hexagonal MgRh5 [P-62m] was studied in HSEsol, where its theoretical E_gap equals 0.00 eV.